## a-Si0.77Al0.15Na0.08O1.81
r2SCAN+rVV10 results
remark: a learned potential made the glass; the cells have voids
harmonic heat capacity (100 K): 0.274 J/(g K)
harmonic heat capacity (150 K): 0.427 J/(g K)
harmonic heat capacity (200 K): 0.555 J/(g K)
harmonic heat capacity (250 K): 0.663 J/(g K)
harmonic heat capacity (300 K): 0.753 J/(g K)
harmonic heat capacity (400 K): 0.890 J/(g K)

## amorphous La83Zr17 oxide
r2SCAN+rVV10 results
remark: a learned potential made the glass
harmonic heat capacity (500 K): 0.386 J/(g K)
harmonic heat capacity (600 K): 0.394 J/(g K)

## a-Si0.88Al0.12O1.94
r2SCAN+rVV10 results
remark: a learned potential made the glass; the cells have voids
Cahill-Pohl minimum thermal conductivity at 300 K: 1.1 W/(m K)
Cahill-Pohl minimum thermal conductivity at high temperature: 1.2 W/(m K)
longitudinal speed of sound: 5.93 km/s
transverse speed of sound: 3.63 km/s

## a-Si0.6La0.21B0.19O1.8
r2SCAN+rVV10 results
remark: a learned potential made the glass
longitudinal speed of sound: 4.65 km/s
transverse speed of sound: 2.53 km/s

## amorphous boron silicon oxynitride (Si/(B+Si) = 0.49, N/(N+O) = 0.3)
r2SCAN+rVV10 results
remark: a learned potential made the glass
electronic dielectric constant: 2.52
static dielectric constant: 4.35

## a-Ge0.12Si0.13Sb0.22Se0.329S0.201
r2SCAN+D3 results
remark: a learned potential made the glass
formation energy: -0.266 eV/atom

## amorphous Al61Zr22Hf11Si6 oxide
r2SCAN results
remark: a learned potential made the glass
static dielectric constant: 12.378

## a-Al–O (40 at.% Al and 60 at.% O), silver at an interstitial site (Ag_i), mean across sites
HSE06 results
remark: this method missed its lab check; a learned potential made the glass; only 3 of 6 sites gave a value; often inside a band
vertical level above valence band (charge +1 to +2): -0.75 eV
vertical level below conduction band (charge +1 to +2): 6.25 eV